Calculated properties

Crystal & Case & Method & Remark & Energy of reaction for passivation, atoms referenced to H2 molecules, Fermi energy at midgap of a-InGaZn4O7 (negative = exothermic) [eV] \\
\hline
complex of one oxygen vacancy and 2 hydrogen atoms near the a-HfO2/a-InGaZn4O7 interface & z = 2.7 Å into amorphous InGaZn4O7, with z = 0 at interface 1 & HISS & one site in one model; includes a wider rearrangement of the stack; a lower structure may be missing; the passivant doesn't stay bonded at the defect; not checked against measurements & -3.92 \\